Calculated properties

## Co3Pt in #187
RPA@PBEsol results
remark: doubtful: it includes the strain energy of another functional's geometry
E_f: 0.0 eV per atom

## CsCl-type CoFe
RPA@PBEsol results
remark: doubtful: it includes the strain energy of another functional's geometry
E_f: -0.1 eV per atom

## Pd4AuNiSn4 in Pm
DFT (r2SCAN) results
E_f: -0.3 eV per atom

## Ba2TcSe4 in I4/mmm
LAK results
remark: doubtful: it includes the strain energy of another functional's geometry
E_f: -1.3 eV per atom

## Pd3TeSe5 in R3
DFT-LDA results
remark: doubtful: it includes the strain energy of another functional's geometry
E_f: -0.3 eV per atom

## VCr in #74
DFT (r2SCAN) results
E_f: 0.0 eV per atom

## Bi2InSbTe6 in Pm
DFT-LDA results
remark: doubtful: it includes the strain energy of another functional's geometry
E_f: -0.2 eV per atom

## Ni9ZnSb2 in #123
hybrid DFT (HSE06) results
remark: doubtful
E_f: -0.2 eV per atom